DFT results

When crystalline InGaZnO4 (R3m) at a substitutional Sb doping level of 1.4×10²¹/cm³ (Zn-site fraction 11.1%) (Ga and Zn ordered into separate layers, periodic impurities in the neutral charge state, lattice vectors from r2SCAN before doping, SOC off) is calculated with DFT-r2SCAN (remark: not checked against measurements), the Fermi level relative to the conduction band minimum in the rigid-band model of the undoped host with the same number of electrons is 1.338 eV and the Fermi-level density of states N(EF) for the same number of electrons in rigid host bands is 2.1e+21 per eV per cm³.
We ran r2SCAN on r2SCAN+rVV10 geometries on the reaction Ge-O + HF → Ge-F + H-O of one molecule with one Ge-O bond in GeO2 glass (one bond chosen for product stability, 1.77 Å long, coordination 4 O at the attacked Ge and 2 Ge at the leaving O, angle at that O 114°) (remark: barely checked against measurements; a learned potential made the glass; probably about 0.2 eV too low, to judge by coupled cluster on molecules) and found that its TS energy (relative to the isolated molecule and bare glass) is 0.21 eV and its activation barrier ΔE‡ referenced to the molecule's most stable precursor state at the bond is 0.49 eV.
When a missing Si atom in sinoite (Si2N2O) (total magnetic moment 1 μB for q = -3 and 0 μB for q = -4) is calculated with HISS (remark: an unsure charge correction; such values missed their lab check), the emission linewidth at 0 K for electron capture by the -3 charge state is 0.66 eV and the free-to-bound emission linewidth at 0 K (hole capture in charge state -4) is 0.60 eV.
We ran harmonic transition-state theory on RPBE//rev-vdW-DF2 on the surface reaction RhCl(CO)2(ads) + O(ads) → RhCl(CO)(ads) + CO2(ads) on Rh(111) bearing 6.0 preadsorbed O per nm² (slab area 1.01 × 10⁻¹⁴ cm² per cell) (remark: the layer rearranges into a higher form than its reference, and a lower one may exist; the barrier may be too low, as DFT didn't follow the whole path; may be too fast, as any rise to the separated fragments isn't counted) and found that its 200 °C forward rate constant per site at unit coverages, log10(k/s⁻¹) is -2.7, its 300 °C forward rate constant per site at unit coverages, log10(k/s⁻¹) is 0.1 and its 400 °C forward rate constant per site at unit coverages, log10(k/s⁻¹) is 2.0.
When an O atom (of a hydroxyl; neighbours Zn at 2.05 Å (which has 4 O), Ga at 2.06 Å (5 O), In at 2.59 Å (6 O); H at 0.976 Å; 0.98 Å from the defect) at interstitial H (charge +1; as a hydroxyl; nearest metals Ga at 2.4 Å, Zn at 2.5 Å, Zn at 2.6 Å, In at 2.9 Å and Zn at 2.9 Å) in a-InGaZnO4 (cooling rate 270 K/ps) is calculated with r2SCAN ΔSCF (remark: a learned potential made the glass; includes a lasting rearrangement of the glass; without the cell's charged background, about 0.2 eV higher per unit of positive charge), the core-electron binding energy shift ΔCEBE of O 1s from the O mean in the defect-free film is 1.75 eV.
When fcc Ir Σ3 (771)/(113) [1-10] asymmetric tilt grain boundary is calculated with RPBE (remark: the same calculation in r2SCAN missed its lab check), the GB energy is 0.917 J/m^2.
When La2CCl (space group R-3m) (r2SCAN lattice parameters and atomic positions) is calculated with r2SCAN + SOC + Boltzmann transport with a constant relaxation time (remark: the same calculation in r2SCAN missed its lab check on Hall coefficients for a constant mean free path; so anisotropic that a polycrystal's value can lie far from the mean), the ordinary low-field Hall coefficient RH for B ∥ a at 295 K (negative for electrons) is -5.41 ×10⁻¹⁰ m³/C, the ordinary weak-field Hall coefficient at 295 K with the field along the c axis (negative for electron-like carriers) is -4.39 ×10⁻¹⁰ m³/C and the orientationally averaged weak-field ordinary Hall coefficient at 295 K is -5.07 ×10⁻¹⁰ m³/C.
When the (110) antiphase domain boundary with a lateral shift in CdTe (space group F-43m) (rigidly shifted along the boundary plane from the ideal structure, periodicity 30 Å) is calculated with HSE06 on r2SCAN geometries (remark: not checked against measurements; a shift away from the gap comes only from the repetition), the calculated bandgap narrowing is 0.026 eV, the VBM shift relative to the perfect crystal is 0.086 eV and the CBM shift relative to the perfect crystal is 0.060 eV.
We ran PBE0-D3(BJ)//ωB97X-D3(BJ) on the gas-phase dissociative ionization e⁻ + AlH3(CO) → AlH3⁺ + CO + 2 e⁻ (remark: not checked against measurements) and found that its thermodynamic threshold energy at 0 K is 10.75 eV.
We ran RPBE//rev-vdW-DF2 on the elementary step SiI3* + * → SiI2* + I* on Mo(321) (remark: a reactant or product has no intact minimum; further bonds break past the saddle) and found that its activation energy from the adsorbed reactant is 0.04 eV.
When the reaction Ru(EtCp)2 → Ru(EtCp)* + EtCp* (Ru(EtCp)2 = bis(ethylcyclopentadienyl)ruthenium) at a full inhibitor layer of butylamine (bound by BuNH2 → C4H10N* + ½ H2; 6.1 per nm²), less one molecule per cell, on pristine Cu(111) (1.48 nm² of surface per supercell) is calculated with r2SCAN+rVV10 (remark: not checked against measurements; from a constrained structure, not a true saddle; the inhibitors move aside, over an unknown barrier), the transition-state energy relative to the separated reactants is 5.51 eV, the barrier height measured from the adsorbed state is 6.24 eV and the inhibitor-induced shift in transition-state energy (inhibited minus uninhibited surface, each at its best site) is 5.64 eV.
When an O atom (bonded to 1 In and 3 Zn; 3.00 Å from the defect) at interstitial H (charge -1; as H on metal; nearest metals In at 1.8 Å, In at 1.9 Å, Zn at 2.2 Å, Zn at 2.9 Å and Zn at 3.2 Å) in amorphous mixed oxide of indium, gallium and zinc in the atomic proportions 1:1:2 is calculated with DFT-r2SCAN (remark: not checked against measurements; a learned potential made the glass; usually not the lowest form at this charge; includes a lasting rearrangement of the glass; without the cell's charged background, about 0.2 eV higher per unit of positive charge; with the core hole its sign may differ), the initial-state oxygen 1s core-electron binding energy minus its mean value in the film without defects is -0.06 eV and the initial-state ΔBE(O 1s) vs. the same atom without the defect is 0.03 eV.